{"formula": "amorphous indium gallium oxide with an atomic In:Ga ratio of 1:1", "case": "O atom (bonded to 2 In and 1 Ga; 2.86 Å from the defect) at interstitial H (charge -1; as H on metal; nearest metals In at 1.7 Å, In at 2.0 Å, Ga at 3.2 Å, Ga at 3.5 Å and In at 3.5 Å)", "xc": "r2SCAN meta-GGA", "remark": "such values missed their lab check; a learned potential made the glass; usually not the lowest form at this charge; includes a lasting rearrangement of the glass", "C_Q(¹⁷O) [MHz]": 4.85, "EFG tensor asymmetry": 0.58}
{"formula": "a-InGaZnO (In:Ga:Zn = 4:2:3)", "case": "O atom (neighbours Ga at 1.85 Å (which has 4 O), Zn at 2.09 Å (5 O), In at 2.11 Å (6 O), Ga at 2.32 Å (5 O)), defect-free, melt-quenched sample 1, broadened by 1 eV, energy scale aligned to the experimental peak of ZnO", "xc": "LAK with a full core hole on r2SCAN geometries", "remark": "not checked against measurements; a learned potential made the glass", "oxygen K-edge photoabsorption cross section at peak 1 of 2 [Mb]": 1.04, "O K-edge XAS peak cross-section (peak 2 of 2) [Mb]": 0.69}
{"formula": "excess oxygen atom in a-TaC", "case": "averaged over cells, tunneling neglected", "xc": "r2SCAN + harmonic transition-state theory", "remark": "not checked against measurements; the glass itself settled at a site, which makes this unsure; a most stable site has a host atom moved to another place, and a lower one may have been missed; for H in metallic glasses such barriers are mostly above the measured ones; a learned potential made the glass; may be off by several orders of magnitude", "diffusion coefficient at 25 °C as log₁₀(D/(m²/s))": -64.8, "diffusion coefficient at 100 °C as log₁₀(D/(m²/s))": -53.1, "diffusion coefficient at 400 °C as log₁₀(D/(m²/s))": -32.4}
{"formula": "tetragonal (P42/nmc) phase of ZrO2 doped with Fe on 18.8% of cation sites, with 4.69% of the O sites vacant for charge compensation", "case": "stress-free, Zr26Fe6O61 SQS supercell, one configuration", "xc": "HSE06 hybrid DFT", "remark": "not checked against measurements; the tetragonal cell is distorted, and is tetragonal only on average", "theoretical band gap Eg (counting any defect levels) [eV]": 3.51}
{"formula": "reaction CoCl2* + H* → CoCl* + HCl* on Si-terminated CoSi2(111)", "xc": "harmonic transition-state theory on r2SCAN+rVV10//rev-vdW-DF2", "remark": "the same calculation in rev-vdW-DF2 missed its lab check on barriers; the saddle is only one stage's, and another may be higher; DFT didn't follow the whole path", "log10 of the forward rate constant in s⁻¹ at 200 °C, per site at unit coverages": 0.4, "log10 of the forward rate constant in s⁻¹ at 300 °C, per site at unit coverages": 3.0, "log10 of the forward rate constant in s⁻¹ at 400 °C, per site at unit coverages": 4.8, "log10 of the backward rate constant in site⁻¹ s⁻¹ at 300 °C and unit coverages": 13.1}
{"formula": "interstitial O in amorphous Ga2O3", "case": "at a site where it rests at charge 0 as a peroxide ion, with O bonded to Ga at 1.88 Å, Ga at 2.15 Å, and O bonded to Ga at 1.98 Å, Ga at 2.08 Å", "xc": "HSE06 hybrid DFT", "remark": "a learned potential made the glass; not checked against measurements, and a related check on crystals missed; the RPA puts such levels lower in energy; one site in one model", "E_CBM - E(0/2−) [eV]": 1.76}
{"formula": "antipolar orthorhombic (Pbca) HfO2 with Ca on 3.12% of the cation sites and compensating vacancies on 1.56% of the O sites", "case": "clamped to the polar phase's (001) plane at 0% biaxial strain, in its own lowest orientation, one quasi-random Hf31CaO63 cell", "xc": "r2SCAN meta-GGA", "remark": "not checked against measurements", "shortest pseudocubic lattice parameter [Å]": 5.034, "bpc (apc ≤ bpc ≤ cpc) [Å]": 5.072, "length of the longest pseudocubic cell edge [Å]": 5.251}
{"formula": "beta-Si3N4", "case": "substitutional sulfur impurity at the nitrogen site, nitrogen site having 3 silicon neighbours, mean distance 1.73 Å, excess of spin-up over spin-down worth 1 μB at charge 0 and 0 μB at charge -1", "xc": "DD-r2SCAN", "remark": "one charge is never the lowest (negative U); such values missed their lab check", "vertical PL energy, conduction band electron captured by the defect at q = 0 [eV]": 1.12, "vertical electron photoionization energy of the defect in charge state -1 [eV]": 3.87, "classical (Franck-Condon) emission energy for radiative hole capture at charge -1 [eV]": 3.08, "vertical photoionization energy for hole emission from charge state 0 [eV]": 5.83}
{"formula": "gaseous GaMe3(CO)", "xc": "PBE0-D3(BJ)", "shortest Ga-C distance, centre to ligand [Å]": 1.974, "maximum centre–ligand Ga–C bond distance [Å]": 2.413, "IAO atomic charge at the Ga centre [e]": 0.79, "Bader charge of the central Ga atom [e]": 1.33}
{"formula": "2H-AlN", "case": "missing nitrogen atom, charge -2, spin 1/2, about Cs symmetry, nucleus: N with 4 Al at 1.85 to 2.04 Å, 2.04 Å from the atom with the most spin", "xc": "HSE06 hybrid DFT", "integrated p spin density inside the atomic PAW sphere [electrons]": 0.017}
{"formula": "a-Al2O3/(-201) β-Ga2O3 heterostructure", "case": "mean line of the regular O atoms inside the amorphous Al2O3 in a stack", "xc": "r2SCAN ΔSCF on HSE06 geometries", "remark": "one small model of the interface; the glass has partly ordered; includes this model's interface dipole", "ΔBE of O 1s (reference: mean line inside β-Ga2O3) [eV]": 0.11}
{"formula": "adsorbed layer of NH2 on Al-terminated RuAl(100)", "case": "1.07 nm² surface supercell", "xc": "rev-vdW-DF2", "work function at an adsorbate density of 0.9 nm⁻² [eV]": 3.18, "average Bader charge per adsorbate at a coverage of 0.9 nm⁻² [e]": -0.88, "work function at an adsorbate density of 3.7 nm⁻² [eV]": 2.71, "average Bader charge per adsorbate at a coverage of 3.7 nm⁻² [e]": -0.89, "work function at an adsorbate density of 5.6 nm⁻² [eV]": 2.95, "average Bader charge per adsorbate at a coverage of 5.6 nm⁻² [e]": -0.86}